BEEF-vdW run on Mg-Cu-In compound Mg4Cu2In (R-3m, #166) finished: formation energy per atom = -0.02 eV/atom